Formula  Symmetry  System  Theory  Remark  Result  measured
NaSbN2  I-42d, No. 122  (112) face  r2SCAN meta-GGA  may be polar  surface energy γ 1.61 J/m²  -
Cs2CuInCl6  Fm-3m, No. 225  -  HSE06 hybrid DFT  -  formation energy per atom -1.50 eV/atom  -
AlMoO3(PO4)  P21/c, No. 14  -  r2SCAN+rVV10  -  mass density 3.21 g/cm³; E_hull (compound itself excluded from the hull) 44 meV/atom; atomization energy per atom 5.85 eV/atom  -
KGe3N3  P21/c  -  r2SCAN meta-GGA  -  mass density 4.52 g/cm³; atomization energy per atom 3.97 eV/atom  -
LaAl  Cmcm  -  r2SCAN meta-GGA  the magnetic order is undecided  maximum atomic magnetic moment μ_max 0.04 μ_B; saturation magnetic polarisation Js 0.03 T; spin polarization ratio at the Fermi energy (absolute value) 44 %  -
AlPO4  R3c, No. 161  -  r2SCAN meta-GGA  -  mass density 2.79 g/cm³; E_hull (compound itself excluded from the hull) 27 meV/atom; atomization energy per atom 5.89 eV/atom  AlPO4 (phase not stated): density = 2618 kg/m³ (single crystal)
MnAlSi  P4/nmm, No. 129  -  r2SCAN meta-GGA  -  formation energy per atom -0.28 eV/atom  -
V3(PO4)2  Cmce, No. 64  -  r2SCAN+U  -  mass density 4.26 g/cm³; E_hull (compound itself excluded from the hull) 18 meV/atom  -
CuGaO3  Ibca  -  r2SCAN meta-GGA  -  net magnetic moment μ 0.00 Bohr magnetons per atom  -
BaB2C2  I4/mcm, No. 140  -  r2SCAN meta-GGA  -  net magnetic moment μ 0.00 Bohr magnetons per atom  -
ScTi3Sb4  R-3m, No. 166  -  r2SCAN+rVV10  -  mass density 6.24 g/cm³; E_hull (compound itself excluded from the hull) 42 meV/atom; atomization energy per atom 4.44 eV/atom; total density of states (TDOS) at EF 0.61 per eV per atom  -
CuZnGaS3  C2221  temperature: 300, carriers: electrons, doping: 19  r2SCAN meta-GGA  -  μe (AMSET, 300 K, second-best axis) 415 cm² V⁻¹ s⁻¹; polar optical phonon (POP) fraction of intrinsic electron scattering at room temperature 94 %; Fröhlich scattering rate for electrons in the pristine material at room temperature 20.1 per ps; electron drift mobility μ computed using AMSET at a carrier density of 10¹⁹ cm⁻³ and 300 K 256 cm² V⁻¹ s⁻¹; σ (AMSET, ne = 10¹⁹ cm⁻³, T = 300 K) 409 S/cm; peak n-type thermoelectric power factor S²σ at room temperature along the most favorable axis, from AMSET 6.2 μW/(cm K²)  -